Computed values

Compound; Space group; Theory; Density of states at the Fermi level [per eV per atom]
Fe5ZnAl6; Cmmm; r2SCAN; 0.34